{"compound": "ZnAgAuZr", "space_group": "#44", "method": "r2SCAN+D3(BJ)-ATM", "theoretical band gap [eV]": 0.00}
{"compound": "TiHfZr2", "space_group": "P4/mmm", "method": "r2SCAN", "theoretical band gap [eV]": 0.00}
{"compound": "PdRhAs", "space_group": "#129", "method": "HISS", "theoretical band gap [eV]": 0.00}
{"compound": "ScYO3", "space_group": "#74", "system": "at 15 GPa", "method": "HSE06", "theoretical band gap [eV]": 5.53, "lab value": "ScYO3 (phase not stated): band gap 5.8 eV (film, co-sputtered on Ge)"}